Calculated properties

compound & case & method & remark & result \\
\hline
InGaZnO$_4$ (amorphous, quench rate = 270 K/ps) & O atom (bonded to 2 In and 2 Ga; 3.30 Å from the defect) at an O vacancy (charge +2; the missing O was bonded to 2 In and 1 Zn; nearest metals Zn at 2.0 Å, In at 2.0 Å, In at 2.6 Å, Ga at 3.1 Å and Ga at 3.2 Å) & LAK on r2SCAN geometries & such values missed their lab check; a learned potential made the glass & ¹⁷O quadrupolar coupling constant C_Q 3.22 MHz \\
amorphous InGaZnO_x (In/Ga/Zn molar ratio 2/2/1) & O atom (bonded to 1 In and 2 Ga; 3.76 Å from the defect) at interstitial H (charge -1; as a hydroxyl; nearest metals Zn at 2.5 Å, In at 2.7 Å, Zn at 2.7 Å, In at 3.0 Å and Ga at 3.1 Å) & r2SCAN meta-GGA & such values missed their lab check; a learned potential made the glass; metals trap two of the electrons, and in HSE06 such forms are almost never as stable as charge +1 & ¹⁷O quadrupolar coupling constant C_Q 5.05 MHz; η (EFG) 0.30 \\
amorphous InGaZnO_x (In/Ga/Zn molar ratio 5/1/3) & O atom (bonded to 2 In and 2 Zn at 1.95 to 2.19 Å) (the lower in coupling of 2 such), quenched sample no. 2, free of defects & r2SCAN meta-GGA & such values missed their lab check; a learned potential made the glass & ¹⁷O quadrupolar coupling constant C_Q -1.64 MHz; η (EFG) 0.69 \\
amorphous InGaZnO_x (In/Ga/Zn molar ratio 1/2/1) & O atom (bonded to 1 In and 2 Ga; 2.74 Å from the defect) at an O vacancy holding two H (charge +2; as one H on metal and a hydroxyl; the missing O was bonded to 1 In, 2 Ga and 1 Zn; nearest metals Zn at 1.8 Å, In at 2.0 Å, Ga at 2.4 Å, Ga at 2.8 Å and Ga at 3.2 Å) & LAK on r2SCAN geometries & such values missed their lab check; a learned potential made the glass; includes a lasting rearrangement of the glass & ¹⁷O quadrupolar coupling constant C_Q 4.65 MHz \\
amorphous InGaZnO_x (In/Ga/Zn molar ratio 1/3/2) & O atom (bonded to 2 Ga and 1 Zn; 3.31 Å from the defect) at interstitial H (charge -1; as a hydroxyl; nearest metals Ga at 2.3 Å, Zn at 2.5 Å, Ga at 2.8 Å, Zn at 2.8 Å and Ga at 2.9 Å) & LAK on r2SCAN geometries & such values missed their lab check; a learned potential made the glass; metals trap two of the electrons, and in HSE06 such forms are almost never as stable as charge +1 & ¹⁷O quadrupolar coupling constant C_Q 5.52 MHz \\
amorphous InGaZnO_x (In/Ga/Zn molar ratio 1/1/2) & O atom (bonded to 1 Ga and 2 Zn; 3.77 Å from the defect) at interstitial H (charge +1; as a hydroxyl; nearest metals Ga at 2.5 Å, Zn at 2.6 Å, Zn at 2.6 Å, Ga at 2.7 Å and In at 2.7 Å) & HSE06 on r2SCAN geometries & such values missed their lab check; a learned potential made the glass & ¹⁷O quadrupolar coupling constant C_Q 5.09 MHz \\
amorphous InGaZnO_x (In/Ga/Zn molar ratio 2/3/1) & O atom (bonded to 1 In, 1 Ga and 1 Zn; 3.34 Å from the defect) at interstitial H (charge -1; as a hydroxyl; nearest metals Ga at 2.5 Å, In at 2.5 Å, Ga at 2.6 Å, Ga at 3.0 Å and Ga at 3.0 Å) & LAK on r2SCAN geometries & such values missed their lab check; a learned potential made the glass; it may ionize in a larger cell; metals trap two of the electrons, and in HSE06 such forms are almost never as stable as charge +1; the sign means little, as η is near 1 & ¹⁷O quadrupolar coupling constant C_Q 3.39 MHz \\
amorphous InGaZnO_x (In/Ga/Zn molar ratio 4/2/3) & O atom (bonded to 2 In and 1 Ga; 2.87 Å from the defect) at interstitial H (charge +1; as a hydroxyl; nearest metals Ga at 2.3 Å, Zn at 2.4 Å, Ga at 2.8 Å, In at 3.1 Å and Zn at 3.2 Å) & r2SCAN meta-GGA & such values missed their lab check; a learned potential made the glass & ¹⁷O quadrupolar coupling constant C_Q 3.26 MHz; η (EFG) 0.57 \\
amorphous InGaZnO_x (In/Ga/Zn molar ratio 3/1/1) & O atom (bonded to 2 In and 2 Zn; 3.43 Å from the defect) at an O vacancy (charge +2; the missing O was bonded to 2 In, 1 Ga and 1 Zn; nearest metals Zn at 2.1 Å, In at 2.4 Å, Ga at 2.5 Å, In at 2.7 Å and Zn at 3.3 Å) & r2SCAN meta-GGA & such values missed their lab check; a learned potential made the glass; includes a lasting rearrangement of the glass & ¹⁷O quadrupolar coupling constant C_Q 2.32 MHz; η (EFG) 0.73 \\
amorphous InGaZnO_x (In/Ga/Zn molar ratio 3/2/1) & O atom (bonded to 3 In; 3.53 Å from the defect) at interstitial H (charge +1; as a hydroxyl; nearest metals Ga at 2.4 Å, In at 2.6 Å, In at 2.9 Å, In at 2.9 Å and In at 3.1 Å) & HSE06 on r2SCAN geometries & such values missed their lab check; a learned potential made the glass; includes a lasting rearrangement of the glass & ¹⁷O quadrupolar coupling constant C_Q 5.25 MHz \\
amorphous In-Ga oxide (In:Ga = 2:1) & O atom (bonded to 2 In and 2 Ga at 1.94 to 2.22 Å), defect-free, quenched sample 1 & r2SCAN meta-GGA & such values missed their lab check; a learned potential made the glass & ¹⁷O quadrupolar coupling constant C_Q -2.20 MHz; η (EFG) 0.22 \\
amorphous In-Ga-Zn oxide (In:Ga:Zn = 2:1:1) & O atom (bonded to 1 In, 2 Ga and 1 Zn at 1.83 to 2.27 Å), defect-free, quenched sample 3 & LAK on r2SCAN geometries & such values missed their lab check; a learned potential made the glass; the sign means little, as η is near 1 & ¹⁷O quadrupolar coupling constant C_Q -3.37 MHz \\
amorphous Ga-Zn oxide (Ga:Zn = 1:1) & O atom (bonded to 1 Ga and 2 Zn; to 1 Ga and 3 Zn without the defect; 2.64 Å from the defect) at interstitial H (charge -1; as a hydroxyl; nearest metals Ga at 2.4 Å, Zn at 2.4 Å, Zn at 2.7 Å, Zn at 3.1 Å and Zn at 3.2 Å) & HSE06 on r2SCAN geometries & such values missed their lab check; a learned potential made the glass; metals trap two of the electrons, and in HSE06 such forms are almost never as stable as charge +1; includes a lasting rearrangement of the glass & ¹⁷O quadrupolar coupling constant C_Q -3.91 MHz \\
amorphous In-Ga-Zn oxide (In:Ga:Zn = 4:1:1) & O atom (bonded to 3 In and 1 Zn at 2.01 to 2.27 Å), defect-free, quenched sample 2 & r2SCAN meta-GGA & such values missed their lab check; a learned potential made the glass & ¹⁷O quadrupolar coupling constant C_Q -1.29 MHz; η (EFG) 0.66 \\
amorphous In-Zn oxide (In:Zn = 5:1) & O atom (bonded to 4 In at 2.13 to 2.33 Å), defect-free, quenched sample 1 & r2SCAN meta-GGA & such values missed their lab check; a learned potential made the glass & ¹⁷O quadrupolar coupling constant C_Q 2.95 MHz; η (EFG) 0.56 \\
amorphous In-Zn oxide (In:Zn = 1:3) & O atom (bonded to 2 In and 2 Zn; 3.33 Å from the defect) at an O vacancy holding one H (charge -1; as H on metal; the missing O was bonded to 4 Zn; nearest metals Zn at 1.3 Å, Zn at 1.7 Å, Zn at 1.7 Å, Zn at 2.8 Å and In at 3.3 Å) & r2SCAN meta-GGA & such values missed their lab check; a learned potential made the glass; it may ionize in a larger cell; metals trap two of the electrons, and in HSE06 such forms are almost never as stable as charge +1; includes a lasting rearrangement of the glass & ¹⁷O quadrupolar coupling constant C_Q 1.99 MHz; η (EFG) 0.68 \\
amorphous Ga-Zn-O with Ga:Zn = 1:2 & O atom (bonded to 2 Ga and 1 Zn; 3.32 Å from the defect) at an O vacancy (charge +2; the missing O was bonded to 2 Ga and 2 Zn; nearest metals Zn at 1.6 Å, Zn at 2.1 Å, Ga at 2.4 Å, Ga at 2.9 Å and Zn at 3.1 Å) & r2SCAN meta-GGA & such values missed their lab check; a learned potential made the glass; includes a lasting rearrangement of the glass & ¹⁷O quadrupolar coupling constant C_Q 5.75 MHz; η (EFG) 0.51 \\
amorphous InGaZnO_x (In/Ga/Zn molar ratio 5/1/6) & O atom (bonded to 1 In and 3 Zn; to 1 In and 2 Zn without the defect; 3.70 Å from the defect) at interstitial H (charge -1; as a hydroxyl; nearest metals Zn at 2.4 Å, Zn at 2.5 Å, In at 2.7 Å, Zn at 2.9 Å and Zn at 3.3 Å) & HSE06 on r2SCAN geometries & such values missed their lab check; a learned potential made the glass; it may ionize in a larger cell; metals trap two of the electrons, and in HSE06 such forms are almost never as stable as charge +1 & ¹⁷O quadrupolar coupling constant C_Q 4.06 MHz \\
amorphous InGaZnO_x (In/Ga/Zn molar ratio 10/1/1) & O atom (bonded to 3 In at 2.10 to 2.13 Å), quenched sample no. 4, free of defects & r2SCAN with semicore states & such values missed their lab check; a learned potential made the glass & ¹⁷O quadrupolar coupling constant C_Q 3.33 MHz \\
amorphous In-Ga-Zn oxide (In:Ga:Zn = 1:4:1) & O atom (bonded to 2 In and 1 Ga; 2.71 Å from the defect) at an O vacancy (charge +2; the missing O was bonded to 2 In and 1 Ga; nearest metals Ga at 2.2 Å, In at 2.5 Å, In at 2.6 Å, Ga at 3.1 Å and In at 3.4 Å) & r2SCAN meta-GGA & such values missed their lab check; a learned potential made the glass & ¹⁷O quadrupolar coupling constant C_Q 5.14 MHz; η (EFG) 0.54 \\
amorphous In-Zn-O with In:Zn = 1:1 & O atom (bonded to 3 In and 1 Zn; to 2 In and 1 Zn without the defect; 3.62 Å from the defect) at interstitial H (charge -1; as a hydroxyl; nearest metals In at 2.6 Å, In at 2.6 Å, Zn at 2.7 Å, In at 2.7 Å and Zn at 2.7 Å) & LAK on r2SCAN geometries & such values missed their lab check; a learned potential made the glass; the structure isn't a minimum in HSE06; it may ionize in a larger cell; metals trap two of the electrons, and in HSE06 such forms are almost never as stable as charge +1; includes a lasting rearrangement of the glass; the sign means little, as η is near 1 & ¹⁷O quadrupolar coupling constant C_Q 2.40 MHz \\